DFT results

crystal & symmetry & system & theory & remark & result \\
\hline
orthorhombic germanium(IV) oxide & No. 56 & +1.5% (001) biaxial strain & rigid-ion Morse (force field) & - & strain energy 2.914 meV atom⁻¹; average of the two in-plane principal stresses (tension taken as positive) 1.903 GPa \\
spherocobaltite (cobaltous carbonate) & - & +1.5% uniaxial strain parallel to [0001] & r2SCAN & - & largest local magnetic moment (spin contribution) 2.588 μ_B; strain energy 0.802 meV atom⁻¹; tension-positive uniaxial stress 1.853 GPa \\
monoclinic tin(IV) oxide & No. 15 & - & GLLB-SC & doubtful & harmonic average of the effective mass of holes over crystal directions 2.058 m0 \\
tetragonal SrCa2F6 & No. 139 & -2% (001) biaxial strain & PBE & - & static relative permittivity 8.0 \\
rhombohedral Zr3Ge3N8 & No. 146 & - & PBE & - & mass density 5.199 g/cm3; average nearest-neighbor distance 1.913 angstrom; a-axis lattice constant 10.08 angstrom; unit-cell edge length c 6.576 angstrom; mean Zr-site bond distance (CN = 4) 2.058 angstrom \\
rhombohedral Hg2AsF & No. 160 & - & PBEsol & - & heat of formation -0.37 eV per atom \\
TaW2MoS8 & P3m1 & +1.5% uniaxial strain along [1-100] & GFN1-xTB (tight binding) & doubtful: it relaxed to a cell whose proportions differ from the given one's by over 8% & mean atomic volume 17.3 Å³/atom \\
monoclinic Al3Ta3N8 & No. 6 & +1.5% (001) biaxial strain & PBEsol & - & mean atomic volume 13.5 Å³/atom \\